1. In-site-doped InSb (F-43m) with 4.5×10²⁰ Ge atoms per cm³ (3.12% of that sublattice), neutral dopants in a periodic supercell, lattice constants fixed at the undoped r2SCAN+rVV10 values, without SOC: TASK on r²SCAN geometries (remark: the same calculation in HSE06 missed its lab check) band-filling shift of the absorption edge for as many electrons in the rigid bands of the dopant-free host 1.089 eV, rigid-band electron optical effective mass of the undoped host at equal carrier density 0.192 mₑ, unscreened free-carrier plasma energy from rigid filling of the undoped host's conduction bands to the same electron concentration 1.80 eV
2. γ-InSe (R3m) with Cl on 2% of the Se sites (3.4×10²⁰ cm⁻³), bulk layered crystal, periodic array of neutral dopants, site beside 3 In (in its layer's upper half, along z), at the undoped r2SCAN+rVV10 lattice, no spin-orbit coupling: r²SCAN on r²SCAN+rVV10 geometries (remark: the same calculation in HSE06 missed its lab check; the sampled k-points may miss some valleys) absorption-edge blueshift for the pristine host with as many added electrons and a uniform compensating background 0.826 eV, optical effective mass m*_opt of the dopant-free host with as many extra electrons and a uniform neutralizing background 0.314 mₑ, unscreened ωp of the jellium-compensated pristine host at equal electron concentration 1.22 eV
3. ZnTe (F-43m) with a substitutional lithium concentration of 1.1×10²¹ cm⁻³ (6.25% of the zinc sublattice), neutral dopants in a periodic supercell, lattice constants fixed at the undoped r2SCAN+rVV10 values, without SOC: LAK on r²SCAN geometries (remark: the same calculation in HSE06 missed its lab check) blue shift of the absorption edge 0.515 eV, optical effective mass of holes m*_opt 0.579 mₑ, unscreened free-carrier plasma energy 1.63 eV
4. ZnTe (F-43m) with a substitutional sodium concentration of 1.1×10²¹ cm⁻³ (6.25% of the zinc sublattice), neutral dopants in a periodic supercell, lattice constants fixed at the undoped r2SCAN+rVV10 values, without SOC: LAK on r²SCAN geometries (remark: the same calculation in HSE06 missed its lab check) blue shift of the absorption edge 0.437 eV, optical effective mass of holes m*_opt 0.638 mₑ, unscreened free-carrier plasma energy 1.55 eV
5. InP (F-43m) with Ca on 6.25% of the In sites (1.2×10²¹ cm⁻³), periodic array of neutral dopants, at the undoped r2SCAN+rVV10 lattice, no spin-orbit coupling: r²SCAN (remark: the same calculation in HSE06 missed its lab check) blue shift of the absorption edge 0.615 eV, optical effective mass of holes m*_opt 0.750 mₑ, unscreened free-carrier plasma energy 1.50 eV
6. crystalline InGaZnO4 (R3m) at a substitutional Re doping level of 1.4×10²¹/cm³ (In-site fraction 11.1%), non-SOC calculation, crystal with distinct Ga and Zn layers, ordered array of charge-neutral dopants, undoped lattice constants from r2SCAN: r²SCAN (remark: the same calculation in HSE06 missed its lab check) band-filling shift of the absorption edge for as many electrons in the rigid bands of the dopant-free host 1.350 eV, rigid-band electron optical effective mass of the undoped host at equal carrier density 0.467 mₑ, unscreened free-carrier plasma energy from rigid filling of the undoped host's conduction bands to the same electron concentration 2.01 eV
7. γ-InSe in space group R3m with Cd on 6.25% of its In sites, N(Cd) = 1.1×10²¹ cm⁻³, layered bulk, q = 0 dopants in a periodic supercell, site adjacent to 3 Se and 1 In on the −z side of its layer, cell fixed at the host r2SCAN+rVV10 lattice, dopant site 3m, spin-orbit coupling not included: TASK on r²SCAN+rVV10 geometries (remark: the same calculation in HSE06 missed its lab check; another form is close in energy, and other methods may prefer it) shift of the absorption onset to higher energy on adding as many holes to the rigid bands of the undoped host 0.894 eV, Drude effective mass for an equal density of holes in the rigid bands of the undoped host 0.694 mₑ, unscreened intraband plasma energy ħω_p of the dopant-free host with the Fermi level rigidly shifted to the same hole density 1.45 eV
8. Te-site-doped CdTe (F-43m) with 2.3×10²⁰ N atoms per cm³ (1.56% of that sublattice), neutral dopants in a periodic supercell, lattice constants fixed at the undoped r2SCAN+rVV10 values, without SOC: LAK on r²SCAN geometries (remark: the same calculation in HSE06 missed its lab check) shift of the absorption onset to higher energy on adding as many holes to the rigid bands of the undoped host 0.164 eV, Drude effective mass for an equal density of holes in the rigid bands of the undoped host 0.604 mₑ, unscreened intraband plasma energy ħω_p of the dopant-free host with the Fermi level rigidly shifted to the same hole density 0.718 eV
9. Sb-site-doped InSb (F-43m) with 4.5×10²⁰ Ge atoms per cm³ (3.12% of that sublattice), neutral dopants in a periodic supercell, lattice constants fixed at the undoped r2SCAN+rVV10 values, without SOC: r²SCAN (remark: the same calculation in HSE06 missed its lab check) blue shift of the absorption edge 0.369 eV, optical effective mass of holes m*_opt 0.376 mₑ, unscreened free-carrier plasma energy 1.29 eV
10. Ge (Fd-3m) with Cd on 1.56% of the Ge sites (6.8×10²⁰ cm⁻³), periodic array of neutral dopants, at the undoped r2SCAN lattice, no spin-orbit coupling, conduction band edge taken at L: r²SCAN (remark: the same calculation in HSE06 missed its lab check; the band is ill-defined at some k-points; the Fermi level is uncertain) blue shift of the absorption edge 0.662 eV
11. P-4m2 phase of GaAlAs2 with silicon substituted for 6.25% of its aluminum atoms (6.8×10²⁰ dopants per cm³), ordered alloy phase, periodic dopants in the neutral charge state, undoped r2SCAN lattice vectors, spin-orbit effects omitted: r²SCAN (remark: the same calculation in HSE06 missed its lab check) band-filling shift of the absorption edge for as many electrons in the rigid bands of the dopant-free host 0.374 eV, rigid-band electron optical effective mass of the undoped host at equal carrier density 0.329 mₑ, unscreened free-carrier plasma energy from rigid filling of the undoped host's conduction bands to the same electron concentration 1.69 eV
12. GaN (P63mc) with Ti on 6.25% of the Ga sites (2.7×10²¹ cm⁻³), periodic array of neutral dopants, at the undoped r2SCAN lattice, site symmetry m, no spin-orbit coupling: LAK on r²SCAN geometries (remark: the same calculation in HSE06 missed its lab check; another form is close in energy, and other methods may prefer it; dopant states pin the Fermi level, so the carrier count is an estimate) band-filling shift of the absorption edge for as many electrons in the rigid bands of the dopant-free host 0.511 eV, rigid-band electron optical effective mass of the undoped host at equal carrier density 0.280 mₑ, unscreened free-carrier plasma energy from rigid filling of the undoped host's conduction bands to the same electron concentration 0.901 eV
13. Te-site-doped CdTe (F-43m) with 4.5×10²⁰ P atoms per cm³ (3.12% of that sublattice), neutral dopants in a periodic supercell, lattice constants fixed at the undoped r2SCAN+rVV10 values, without SOC: HSE06 on r²SCAN geometries (remark: this method missed its lab check) blue shift of the absorption edge 0.212 eV, optical effective mass of holes m*_opt 0.601 mₑ, unscreened free-carrier plasma energy 1.02 eV